Computed values

Task: estimate the MACE-MPA-0 (machine-learned potential) result for HfNb3Pt4Ge4 (space group Pm, #6).
Answer: transverse speed of sound in a polycrystal 2.354 km/s and elastic Debye temperature 311.1 K

Q: What does PBEsol give for AgAu5Cu (space group Imm2)?
A: The transverse speed of sound in a polycrystal is 1.237 km/s and the elastic Debye temperature is 165.2 K.

Q: What does r²SCAN give for Y4SeS3Te2 (space group C2, #5)?
A: The transverse speed of sound in a polycrystal is 2.404 km/s and the elastic Debye temperature is 254.6 K.

Q: What does MACE-MPA-0 (machine-learned potential) give for MnFe2C (space group P21/c, #14)?
A: The transverse speed of sound in a polycrystal is 3.662 km/s and the elastic Debye temperature is 578.2 K.

Task: estimate the PET-OMat-S (machine-learned potential) result for Cu2Hg4Al2TeSe7 (space group Pm, #6).
Answer: transverse speed of sound in a polycrystal 1.693 km/s and elastic Debye temperature 188.7 K

Q: What does PET-OMat-S (machine-learned potential) give for Hf3Nb3B4 (space group Amm2, #38)?
A: The transverse speed of sound in a polycrystal is 3.289 km/s and the elastic Debye temperature is 454.9 K.

Q: What does PET-OMat-S (machine-learned potential) give for Ni6CoCu2In6 (space group R-3)?
A: The transverse speed of sound in a polycrystal is 1.996 km/s and the elastic Debye temperature is 264.5 K.

Task: estimate the MACE-MPA-0 (machine-learned potential) result for V4CoOs3 (space group Im-3m, #229).
Answer: transverse speed of sound in a polycrystal 2.251 km/s and elastic Debye temperature 319.2 K

Task: estimate the PET-OMat-S (machine-learned potential) result for MnPdCoNi5 (space group Amm2, #38).
Answer: transverse speed of sound in a polycrystal 2.812 km/s and elastic Debye temperature 413.5 K

Q: What does MACE-MPA-0 (machine-learned potential) give for Rb4K2AsBi (space group P3m1, #156)?
A: The transverse speed of sound in a polycrystal is 1.069 km/s and the elastic Debye temperature is 99.37 K.

Q: What does PET-MAD-S 1.6 (machine-learned potential) give for Y10CdAg (space group I4/mmm)?
A: The transverse speed of sound in a polycrystal is 2.057 km/s and the elastic Debye temperature is 218.3 K.

Q: What does PBEsol give for FeCo3Ni8 (space group P-31m, #162)?
A: The transverse speed of sound in a polycrystal is 3.423 km/s and the elastic Debye temperature is 520.5 K.

Task: estimate the PET-OMat-S (machine-learned potential) result for Ti12CuNi3 (space group I4/mmm, #139).
Answer: transverse speed of sound in a polycrystal 2.911 km/s and elastic Debye temperature 390.7 K

Q: What does PBEsol give for MgCd2Sc6In3 (space group C2/m, #12)?
A: The transverse speed of sound in a polycrystal is 2.458 km/s and the elastic Debye temperature is 293.9 K.

Task: estimate the r²SCAN result for Nb2ZrVB3 (space group Cm).
Answer: transverse speed of sound in a polycrystal 4.031 km/s and elastic Debye temperature 557.6 K

Task: estimate the PBEsol result for GaAlTe3 (space group Cc, #9).
Answer: transverse speed of sound in a polycrystal 1.827 km/s and elastic Debye temperature 192.7 K

Task: estimate the PET-OMat-S (machine-learned potential) result for HgMoNiIr (space group I4/mmm, #139).
Answer: transverse speed of sound in a polycrystal 2.139 km/s and elastic Debye temperature 286.9 K

Task: estimate the SevenNet-0 (machine-learned potential) result for In2TaNbO8 (space group P2).
Answer: transverse speed of sound in a polycrystal 2.842 km/s and elastic Debye temperature 408.6 K

Q: What does MACE-MPA-0 (machine-learned potential) give for Cu3Pt2Ag4 (space group Fmm2, #42)?
A: The transverse speed of sound in a polycrystal is 1.747 km/s and the elastic Debye temperature is 234.4 K.

Q: What does LDA give for KLiCu2Cl4 (space group I222, #23)?
A: The transverse speed of sound in a polycrystal is 1.555 km/s and the elastic Debye temperature is 188.6 K.

Q: What does PBEsol give for V4O2HF7 (space group P1)?
A: The transverse speed of sound in a polycrystal is 3.251 km/s and the elastic Debye temperature is 479.4 K.

Q: What does PBEsol give for CoAl5 (space group P-3m1, #164)?
A: The transverse speed of sound in a polycrystal is 3.653 km/s and the elastic Debye temperature is 495.1 K.

Q: What does SevenNet-l3i5 (machine-learned potential) give for Sr6AlInO2 (space group Fm-3m, #225)?
A: The transverse speed of sound in a polycrystal is 2.288 km/s and the elastic Debye temperature is 248.0 K.

Q: What does GFN1-xTB (tight binding) give for Ge2CSn3Si2 (space group Cm, #8)?
A: The transverse speed of sound in a polycrystal is 2.361 km/s and the elastic Debye temperature is 281.7 K.

Q: What does r²SCAN give for BaSr3O3 (space group R3m)?
A: The transverse speed of sound in a polycrystal is 1.746 km/s and the elastic Debye temperature is 193.4 K.

Task: estimate the r²SCAN result for HfTi3Cr2Ir2 (space group I4mm, #107).
Answer: transverse speed of sound in a polycrystal 2.785 km/s and elastic Debye temperature 377.6 K

Task: estimate the r²SCAN result for La2AgAuGa4 (space group Amm2, #38).
Answer: transverse speed of sound in a polycrystal 2.223 km/s and elastic Debye temperature 266.4 K

Task: estimate the PET-OMat-S (machine-learned potential) result for ZrTi5BSb2 (space group Amm2, #38).
Answer: transverse speed of sound in a polycrystal 3.395 km/s and elastic Debye temperature 432.0 K

Q: What does PET-OMat-S (machine-learned potential) give for Sn3TeSeS2 (space group P-1, #2)?
A: The transverse speed of sound in a polycrystal is 1.429 km/s and the elastic Debye temperature is 153.7 K.

Task: estimate the SevenNet-l3i5 (machine-learned potential) result for Sc2ZrTi3Mn2P4 (space group Cm, #8).
Answer: transverse speed of sound in a polycrystal 3.307 km/s and elastic Debye temperature 443.5 K

Task: estimate the PBEsol result for Ba5SrZrO8 (space group Immm, #71).
Answer: transverse speed of sound in a polycrystal 2.808 km/s and elastic Debye temperature 344.5 K

Q: What does PET-OMAD-S (machine-learned potential) give for Zr6Ru2PtSi6 (space group Immm, #71)?
A: The transverse speed of sound in a polycrystal is 3.456 km/s and the elastic Debye temperature is 449.3 K.